First-principles data

Q: What does RPBE//rev-vdW-DF2 give for the reaction Al(iPr-amd)(C2H5)2* → Al(iPr-amd)(C2H5)* + C2H5* on Al/Ni-terminated NiAl(110) (iPr-amd: N,N'-diisopropylacetamidinate) (remark: the reactant is unbound in this method, so this means little)?
A: The reaction barrier measured from the adsorbed reactant is 1.27 eV.

Q: What does rev-vdW-DF2 give for bond scission in adsorbed Si₃H₈ yielding SiH₃SiHSiH₃* + H* on the Ni/Si termination of NiSi(010) (Miller indices for b < a < c) (remark: this method missed its lab check; an adsorbate has partly split; further bonds break past the saddle)?
A: The reaction barrier measured from the adsorbed reactant is 0.19 eV.